| Compound | System | Functional | Remark | Removal energy at the easiest site found, with any ligands taken from the surface [eV] |
|---|---|---|---|---|
| initially bare bixbyite Y2O3(111), after replacing 3.1 O per nm² by 2 Cl each | removal of one surface atom as YCl3(g), 1.94 nm² cell | rev-vdW-DF2//r2SCAN+rVV10 | not checked against measurements; a rebuilt layer, which a real surface needn't reach; an upper bound | 6.86 |
| F-covered Al(111) at a coverage of 10.9 F atoms/nm², starting from the clean surface | removal of one surface atom as AlF(g), 0.83 nm² cell | r2SCAN+rVV10 | not checked against measurements; a rebuilt layer, which a real surface needn't reach; an upper bound | 2.64 |
| monolayer MoS<sub>2</sub> with 11.5 S per nm² replaced by Cl | removal of one surface atom as MoCl5(g), 1.40 nm² cell | HSE06//r2SCAN+rVV10 | not checked against measurements; an upper bound; its electronic state is in doubt | 9.02 |
| Br-covered Mo(110) at a coverage of 10.7 Br atoms/nm², starting from the clean surface | removal of one surface atom as MoBr(g), 0.84 nm² cell | rev-vdW-DF2//r2SCAN+rVV10 | not checked against measurements; an upper bound | 6.27 |
| I-covered Cu(110) at a coverage of 5.6 I atoms/nm², starting from the clean surface | removal of one surface atom as Cu(g), 0.72 nm² cell | rev-vdW-DF2//r2SCAN+rVV10 | not checked against measurements; an upper bound | 3.68 |
| initially bare TiN(100) after substitution of 5.6 N per nm², each by 2 O | removal of one surface atom as TiO2(g), 0.71 nm² cell | RPBE//r2SCAN+rVV10 | not checked against measurements; a rebuilt layer, which a real surface needn't reach; an upper bound | 5.72 |
| fluorine-modified amorphous InGaZnO<sub>4</sub> (bare starting surface, 7.7 substitutions/nm², each replacing one O with 2 F) | removal of one surface atom as GaF3(g), 1.16 nm² cell | r2SCAN+rVV10 | not checked against measurements; a rebuilt layer, which a real surface needn't reach; an upper bound; one patch of a glass that a learned potential made | 3.79 |
| Si(110):H with one H on every top-layer Si atom, plus 3.2 adsorbed H per nm² | removal of one surface atom as SiH2(g), 1.25 nm² cell | HSE06//r2SCAN+rVV10 | not checked against measurements; a rebuilt layer, which a real surface needn't reach; an upper bound | 2.70 |
| initially bare anatase TiO2(101), after replacing 3.4 O per nm² by 2 Br each | removal of one surface atom as TiBr4(g), 1.16 nm² cell | r2SCAN+rVV10 | not checked against measurements; an upper bound | 2.76 |
| restructured amorphous SiO<sub>2</sub> surface bearing free OH groups following uptake of 2.8 HF per nm² | removal of one surface atom as H2O(g), 1.45 nm² cell | HSE06//r2SCAN+rVV10 | not checked against measurements; a rebuilt layer, which a real surface needn't reach; an upper bound; one patch of a glass that a learned potential made | 0.40 |
| initially bare Ge(100), with buckled dimers (p(2×2)), after adsorbing 1.6 F per nm² | removal of one surface atom as GeF(g), 1.28 nm² cell | r2SCAN+rVV10 | not checked against measurements; an upper bound | 4.34 |
| wurtzite-structure ZnO (10-10) facet taken from the bare state to a surface loading of 4.5 H atoms per nm² | removal of one surface atom as H2O(g), 1.34 nm² cell | rev-vdW-DF2//r2SCAN+rVV10 | not checked against measurements; an upper bound | 1.24 |
| Ru(0001) with O preadsorbed in 25% of the hcp hollows (2×2) after an uptake of 11.9 × 10¹⁴ Cl atoms/cm² | removal of one surface atom as RuOCl4(g), 1.01 nm² cell | RPBE//r2SCAN+rVV10 | not checked against measurements; a rebuilt layer, which a real surface needn't reach; an upper bound; r2SCAN+rVV10's magnetism here may be an artefact | 0.69 |
| 2×1-reconstructed Si<sub>0.5</sub>Ge<sub>0.5</sub>(100) surface, one H per dimer atom | removal of one surface atom as SiH(g), 1.23 nm² cell | RPBE//r2SCAN+rVV10 | not checked against measurements; an upper bound; one random arrangement of the alloy | 5.23 |
| initially bare diamond(100), with symmetric dimers (2×1), after adsorbing 4.0 H per nm² | removal of one surface atom as CH2(g), 1.01 nm² cell | r2SCAN+rVV10 | not checked against measurements; an upper bound; its electronic state is in doubt; r2SCAN+rVV10's magnetism here may be an artefact | 10.08 |
| reconstructed, initially bare β-Ga<sub>2</sub>O<sub>3</sub>(010) surface with 7.3 HBr/nm² adsorbed | removal of one surface atom as H2O(g), 1.37 nm² cell | r2SCAN+rVV10 | not checked against measurements; a rebuilt layer, which a real surface needn't reach; an upper bound | 2.24 |
| AlN(10-10) slab with 6.5 HF per nm² adsorbed on its originally bare surface | removal of one surface atom as AlF3(g), 0.93 nm² cell | RPBE//r2SCAN+rVV10 | not checked against measurements; an upper bound | 6.20 |
| fluorinated bixbyite In2O3(111), with 3.4 bridging F per nm², after adsorbing 0.6 HF per nm² | removal of one surface atom as InF3(g), 1.78 nm² cell | r2SCAN+rVV10 | not checked against measurements; an upper bound | 6.85 |
| initially clean RuAl(110) after adsorption of 16.0 H atoms per nm² | removal of one surface atom as AlH3(g), 1.00 nm² cell | rev-vdW-DF2//r2SCAN+rVV10 | not checked against measurements; an upper bound; r2SCAN+rVV10's magnetism here may be an artefact | 6.20 |
| initially bare Ir(111), after adsorbing 3.9 N per nm² | removal of one surface atom as Ir(g), 0.76 nm² cell | r2SCAN+rVV10 | not checked against measurements; an upper bound | 8.73 |
| amorphous HfO<sub>2</sub> with 10.0 HBr nm⁻² adsorbed on the clean surface | removal of one surface atom as HfBr4(g), 1.20 nm² cell | HSE06//r2SCAN+rVV10 | not checked against measurements; a rebuilt layer, which a real surface needn't reach; an upper bound; one patch of a glass that a learned potential made | 0.71 |
| initially bare ZrO<sub>2</sub>(-111) (monoclinic phase) + 5.3 HF/nm² adsorbed | removal of one surface atom as ZrF4(g), 1.33 nm² cell | RPBE//r2SCAN+rVV10 | not checked against measurements; a rebuilt layer, which a real surface needn't reach; an upper bound | 3.08 |
| fluorinated (0001)-oriented α-phase Al<sub>2</sub>O<sub>3</sub> with 15.3 bridging F nm⁻², loaded with 4.4 HF nm⁻² | removal of one surface atom as H2O(g), 1.37 nm² cell | r2SCAN+rVV10 | not checked against measurements; a rebuilt layer, which a real surface needn't reach; an upper bound | 1.25 |